Computed values

Formula & Case & Functional & Remark & φBn at the interface where P points from the electrode into the film [eV] & n-type SBH (polarization into the interface) [eV] & Hole Schottky barrier height with polarization pointing away from the interface [eV] & EF − EV at the interface that the polarisation points towards [eV] \\
\hline
orthorhombic (Pca2_1) ZrO2(001) ferroelectric capacitor with Ta-terminated TaC(111) electrodes at zero bias & film thickness 8 cation planes, misfit strain taken up by rock-salt TaC, sharp interfaces, no domain walls, P measured from cubic fluorite & PBEsol with a finer k-mesh on r2SCAN+rVV10 geometries & the same calculation in HSE06 missed its lab check & 0.77 & 1.29 & 3.09 & 2.57 \\
a shorted capacitor of polar (Pca21) Hf0.5Zr0.5O2 (001) between Ti-ended TiN(111) electrodes & 8 cation planes thick, ordered alloy, at +2% biaxial strain, rock-salt TiN strained to fit the film, abrupt single-domain model, polarization counted from cubic fluorite & TASK on r2SCAN+rVV10 geometries & the same calculation in HSE06 missed its lab check; a band edge is near the Fermi level in r2SCAN+rVV10, so carriers may spill into the film & 0.93 & 0.16 & 4.40 & 5.17 \\
ferroelectric Pca2_1 Hf0.5Zr0.5O2(001) film sandwiched between Mo(110) electrodes under short-circuit conditions & 8 cation planes thick, ordered alloy, bcc Mo strained to fit the film, single domain, polarization counted from cubic fluorite, with Si in place of all the outermost cations at its top interface, polarized away from the top interface & TASK on r2SCAN+rVV10 geometries & the same calculation in HSE06 missed its lab check & 1.77 & 1.79 & 3.61 & 3.59 \\
wurtzite Al0.67Sc0.33N(0001) film sandwiched between two Pt(111) electrodes under short-circuit boundary conditions & 8 cation planes thick, ordered alloy with zigzag chains of the rarer cation, at -2% biaxial strain, fcc Pt strained to fit the film, abrupt single-domain model & HSE06 band edges on the r2SCAN+rVV10 line-up & this method missed its lab check & 2.41 & 2.82 & 2.14 & 1.73 \\
a shorted capacitor of polar (Pca21) Hf0.5Zr0.5O2 (111) between Ru(0001) electrodes & 6 cation planes thick, ordered alloy, hcp Ru strained to fit the film, abrupt single-domain model, polarization counted from cubic fluorite & HSE06 band edges on the r2SCAN+rVV10 line-up & this method missed its lab check & 2.24 & 2.45 & 3.50 & 3.29 \\
ferroelectric Pca2_1 Hf0.5Zr0.5O2(001) film sandwiched between W(110) electrodes under short-circuit conditions & 8 cation planes thick, ordered alloy, bcc W strained to fit the film, abrupt single-domain model, polarization counted from cubic fluorite, with W in place of all the outermost cations and 1 O added for each outermost cation at its top interface, polarized toward the top interface & RPBE on r2SCAN+rVV10 geometries & the same calculation in HSE06 missed its lab check & 1.39 & 1.21 & 2.77 & 2.95 \\
metal–ferroelectric–metal stack (Pca2_1 Hf0.5Zr0.5O2 (001) film, NbN (001) electrodes, short-circuited) & thickness: 8 cation planes, alloy: ordered, electrodes: NbN (B1) strained to the film, model: abrupt single-domain, P reference: cubic fluorite & HSE06 band edges on the r2SCAN+rVV10 line-up & this method missed its lab check; the electrode is strained by up to 6.6%; the film became distorted at an interface & 2.55 & 1.73 & 3.21 & 4.02 \\
orthorhombic (Pca2_1) ZrO2(001) ferroelectric capacitor with B-terminated ZrB2(0001) electrodes at zero bias & 8 cation monolayers, single-domain state, abrupt contacts to AlB2-type ZrB2 strained onto the film, P defined relative to centrosymmetric cubic fluorite & PBEsol on r2SCAN+rVV10 geometries & the same calculation in HSE06 missed its lab check & 1.46 & 1.58 & 2.43 & 2.31 \\
shorted PbTiO3 FeCAP (P4mm phase, (001) orientation) with SrO-terminated SrRuO3(001) on both sides & 17 cation planes thick, ending in TiO2, cubic perovskite SrRuO3 strained to fit the film, abrupt single-domain model, with Zr in place of all the outermost cations at its top interface, polarized toward the top interface & HSE06 band edges on the r2SCAN+rVV10 line-up & this method missed its lab check; sensitive to spin; a band edge is near the Fermi level in r2SCAN+rVV10, so carriers may spill into the film & 2.25 & 0.73 & 0.62 & 2.14 \\
orthorhombic (Pca2_1) Hf0.5Zr0.5O2(001) ferroelectric capacitor with W-terminated WN(0001) electrodes at zero bias & 8-cation-plane slab with ordered cations, WN in the NiAs structure epitaxially strained to the slab, atomically abrupt contacts, no domain walls, zero of polarization at cubic fluorite & RPBE on r2SCAN+rVV10 geometries & the same calculation in HSE06 missed its lab check; the electrode is strained by up to 7.2% & 1.93 & 1.89 & 2.24 & 2.28 \\
metal-ferroelectric-metal stack of (001)-oriented P4mm PbTiO3 and Pd(001) electrodes at zero bias & 17 cation planes thick, ending in TiO2, fcc Pd strained to fit the film, abrupt single-domain model & PBEsol on r2SCAN+rVV10 geometries & the same calculation in HSE06 missed its lab check; carriers spilled into the film in r2SCAN+rVV10, so barriers and fields reflect a pinned band edge, not the interface & 0.86 & -0.14 & 0.80 & 1.79 \\
HfN/GaN/HfN stack in short circuit ((0001)-oriented wurtzite film, Hf-terminated (111) electrodes) & 8-cation-layer monodomain film, rock-salt HfN electrodes strained to match it & HSE06 band edges on the r2SCAN+rVV10 line-up & this method missed its lab check; an interface reacted; a band edge is near the Fermi level in r2SCAN+rVV10, so carriers may spill into the film; in GaN, electron barriers came out too high and hole barriers too low & 1.71 & 0.46 & 1.57 & 2.81 \\
shorted BaTiO3 FeCAP (P4mm phase, (001) orientation) with SrO-terminated SrMoO3(001) on both sides & monodomain ferroelectric of 17 cation planes with TiO2 terminations, cubic-perovskite-type SrMoO3 epitaxially strained to it, atomically sharp interfaces & RPBE on r2SCAN+rVV10 geometries & the same calculation in HSE06 missed its lab check; carriers spilled into the film in r2SCAN+rVV10, so barriers and fields reflect a pinned band edge, not the interface & 0.14 & -0.31 & 1.76 & 2.20 \\
metal-ferroelectric-metal stack of (001)-oriented P4mm KNbO3 and V(001) electrodes at zero bias & NbO2-terminated film of 17 cation planes, bcc V electrodes coherently strained to the film, sharp interfaces, monodomain & r2SCAN+rVV10 & the same calculation in HSE06 missed its lab check; the electrode is strained by up to 5.8%; sensitive to spin; carriers spilled into the film in r2SCAN+rVV10, so barriers and fields reflect a pinned band edge, not the interface & 0.47 & -0.26 & 1.50 & 2.24 \\
metal-ferroelectric-metal stack of (001)-oriented P4mm BaTiO3 and Pd(001) electrodes at zero bias & 16-cation-layer film, bottom/top termination TiO2/BaO, fcc-Pd strained to the film lattice, abrupt monodomain model, upward polarization obtained by spontaneous switching of the downward state & spin-polarized r2SCAN+rVV10 on geometries relaxed without spin & the same calculation in HSE06 missed its lab check & 0.61 & 0.71 & 1.62 & 1.52 \\
short-circuited metal-ferroelectric-metal capacitor with (001)-oriented Pca21 Hf0.5Zr0.5O2 and VN(110) electrodes & 8 cation planes thick, ordered alloy, rock-salt VN strained to fit the film, single domain, polarization counted from cubic fluorite & PBEsol with a finer k-mesh on r2SCAN+rVV10 geometries & the same calculation in HSE06 missed its lab check; the electrode is strained by up to 6.4%; an electrode reconstructed; an interface reacted & 1.68 & 1.40 & 2.37 & 2.66 \\